First-principles data

Task: estimate the RPBE//rev-vdW-DF2 result for HCOOH(ads) → CHOH(ads) + O(ads) on Mo(321) at a N(CH3)2 precoverage of 3.6 nm⁻² (supercell area of 1.11 nm²) (remark: an adsorbed state may be short-lived).
Answer: reverse activation barrier from the separately adsorbed products 1.25 eV

Task: estimate the rev-vdW-DF2 result for the reaction SiH3CH3* → CH3* + SiH3* on Co/Si-terminated CoSi(100) precovered with 3.2 Me-amd per nm² (1.56 nm² cell, Me-amd: N,N'-dimethylacetamidinate) (remark: this method missed its lab check on clean surfaces' barriers; the layer has a lower arrangement that the search missed).
Answer: reverse activation barrier from the separately adsorbed products 1.42 eV and ETS relative to the gas-phase reactant 0.78 eV

Q: What does optB88-vdW//rev-vdW-DF2 give for SiH2Cl2* dissociation into SiH2Cl* and Cl* on the Si-terminated (112) surface of tetragonal WSi2 with 6.4 preadsorbed Br atoms per nm² (supercell area of 1.24 nm²) (remark: the same calculation in rev-vdW-DF2 missed its lab check on clean surfaces' barriers; the surface itself rearranges; the layer rearranges into a higher form than its reference, and a lower one may exist; the layer has a lower arrangement that the search missed)?
A: The reverse activation barrier from the separately adsorbed products is 2.04 eV.

Q: What does RPBE//rev-vdW-DF2 give for NiCl2* → NiCl* + Cl* on Al-precovered Al/Ni-terminated NiAl(110) (12.8 Al/nm²) (supercell area of 0.94 nm²) (remark: the surface itself rearranges)?
A: The reverse activation barrier from the separately adsorbed products is 0.73 eV.